Simulation summary

KAlO2 (I-42d); PBEsol; computed band gap 4.1 eV
CaSnN2O8 (C2/m, No. 12); r²SCAN; V/N 11 Å³ per atom
Zr2TiCu (P4/mmm, No. 123), under biaxial strain of +2% in the (100) plane; SevenNet-0 (machine-learned potential) (remark: without LO-TO splitting); maximum zone-center phonon frequency (no LO-TO splitting) 157 cm⁻¹
Zr3SeS (Cmcm); PET-OMat-S (machine-learned potential); V/N 21 Å³ per atom